At the r²SCAN level, BaSr8Ca4 [I4/m] shows a quadrupole coupling size (Ca) of 0.381 MHz and a highest NQR line (Ca) of 0.082 MHz.